DFT-PBEsol predicts that the ScAgZn2(110) surface (F-43m, cubic) (6.8 Å film) has a vacuum work function of 4.0 eV.